First-principles data

* NbTaLiNaO6 (C2, no. 5): DFT (PBEsol) average distance between Li and its 4 nearest neighbours 2.036 Å, average distance between Na and its 4 nearest neighbours 2.341 Å
* V2AgLiCs4O8 (Cm, no. 8): DFT (PBEsol) average distance between Li and its 4 nearest neighbours 1.988 Å, average distance between Ag and its 4 nearest neighbours 2.257 Å
* Li3La3Si4 (Amm2): DFT (PBEsol) average distance between Li and its 4 nearest neighbours 2.740 Å